When a (101)-oriented surface of Ti2Ni (space group No. 140) (13.2 Å film) is calculated with PBEsol, the surface energy is 2.20 J/m2. When the (100) surface of Al5NP3As (space group Imm2) (5.6 Å film) is calculated with r2SCAN, the surface energy is 1.06 J/m2. When a (110)-oriented surface of La2PdAs (space group No. 63) (8.1 Å film) is calculated with r2SCAN, the surface energy is 1.09 J/m2. We ran r2SCAN on a (100)-oriented surface of Pd3Bi (space group No. 51) (16.4 Å film) and found that its surface energy is 0.95 J/m2. We ran r2SCAN+rVV10 on a (0001)-oriented surface of Au6CuSn12 (space group No. 148) (7.6 Å film) and found that its surface energy is 0.59 J/m2. When a (11-20)-oriented surface of CaZnSbH (space group No. 160) (6.4 Å film) is calculated with r2SCAN, the surface energy is 0.55 J/m2. We ran PBEsol on a (10-10)-oriented surface of Sc3Rh4Cu (space group No. 166) (5.1 Å film) and found that its surface energy is 2.06 J/m2. When a (100)-oriented surface of TaCoNi2 (space group No. 119) (9.1 Å film) is calculated with r2SCAN, the surface energy is 3.06 J/m2. When a (101)-oriented surface of YHfNi (space group No. 129) (14.6 Å film) is calculated with MACE-MPA-0 (machine-learned potential), the surface energy is 1.43 J/m2. We ran HSE06 on a (10-10)-oriented surface of Sc4Rh2AuCu (space group No. 166) (4.0 Å film) (remark: doubtful: it includes the strain energy of another functional's geometry) and found that its surface energy is 1.49 J/m2. We ran PET-OMat-S (machine-learned potential) on a (10-10)-oriented surface of Pb5SnS4Se2 (space group No. 164) (3.6 Å film) and found that its surface energy is 0.39 J/m2. When a (010)-oriented surface of Zr5C4N (space group No. 71) (7.0 Å film) is calculated with HSE06 (remark: doubtful: it includes the strain energy of another functional's geometry), the surface energy is 1.73 J/m2. We ran r2SCAN on a (010)-oriented surface of Au3Cu2In (space group No. 65) (12.9 Å film) and found that its surface energy is 0.82 J/m2. We ran r2SCAN on a (100)-oriented surface of Co4Ni8Cu (space group No. 12) (3.9 Å film) and found that its surface energy is 2.62 J/m2. We ran r2SCAN on the (100) surface of YNi2B2C (space group I4/mmm) (7.0 Å film) and found that its surface energy is 2.36 J/m2. When a (110)-oriented surface of Mg4Pd5Bi (space group No. 123) (9.1 Å film) is calculated with PBEsol, the surface energy is 1.07 J/m2. We ran HSE06 on a (001)-oriented surface of ScSeS (space group No. 12) (10.1 Å film) and found that its surface energy is 0.30 J/m2. We ran r2SCAN on a (101)-oriented surface of RbIF (space group No. 139) (8.1 Å film) and found that its surface energy is 0.16 J/m2. We ran HSE06 on a (001)-oriented surface of CaBiO2Cl (space group No. 11) (14.9 Å film) and found that its surface energy is 0.64 J/m2. When a (110)-oriented surface of MnCo2Ga8 (space group No. 65) (19.2 Å film) is calculated with PET-OMat-S (machine-learned potential), the surface energy is 1.01 J/m2. We ran PBEsol on a (0001)-oriented surface of Ca4Pt2Pd (space group No. 166) (7.9 Å film) and found that its surface energy is 0.59 J/m2. When a (100)-oriented surface of CaRuCoAs2 (space group No. 119) (5.9 Å film) is calculated with HSE06 (remark: doubtful: it includes the strain energy of another functional's geometry), the surface energy is 1.45 J/m2. When a (100)-oriented surface of ordered Cd0.5Zn0.5O (space group No. 33) (14.7 Å film) is calculated with HSE06, the surface energy is 0.85 J/m2. When a (101)-oriented surface of CaRuB (space group No. 129) (10.6 Å film) is calculated with r2SCAN+SOC, the surface energy is 1.24 J/m2.